Computed values

1. InAlO3 [R32], -4.5% biaxial strain in the (0001) plane: PET-MAD-S 1.6 (machine-learned potential) average volume per atom 10.0 Å3/atom
2. Al$_{3}$AsSb$_{2}$ [I-4m2, #119]: DFT (LDA) hole conductivity effective mass (directional harmonic mean) 0.170 mₑ
3. MgHfAs$_{2}$ [I-42d, #122]: PET-OMat-S (machine-learned potential) C44 17.35 GPa, Poisson's ratio ν$_{H}$ in the Hill approximation 0.377, isotropic aggregate V$_{P}$ 3.744 km/s, polycrystalline shear wave velocity 1.662 km/s, Debye temperature Θ$_{D}$ from the average sound velocity 184.0 K
4. Ge3C [P-4m2]: GFN1-xTB (tight binding) lowest optical phonon frequency at Γ (imaginary shown as negative) 78.18 cm^-1
5. W [Im-3m, #229]: DFT-PBE density of electronic states g(E) within roughly 0.2 eV on either side of the Fermi level 0.448 states/eV per atom, ⟨v$_{F}$⟩ 8.085 10⁵ m/s
6. CoIr$_{3}$Ge$_{2}$Si$_{2}$ [P4mm, #99]: DFT-PBEsol density of electronic states g(E) within roughly 0.2 eV on either side of the Fermi level 0.818 states/eV per atom, degree of spin polarisation around E$_{F}$ -24.05 %, maximum spin magnetic moment on a single atom 0.644 μ_B
7. Ba$_{3}$RuTi$_{2}$O$_{9}$ [P4/mmm, #123]: LAK (remark: doubtful) density of electronic states g(E) within roughly 0.4 eV on either side of the Fermi level 0.097 states/eV per atom, maximum spin magnetic moment on a single atom 1.385 μ_B
8. TiRuIr2O8 [Cmm2]: SCAN (remark: doubtful: it includes the strain energy of another functional's geometry) formation energy -1.57 eV/atom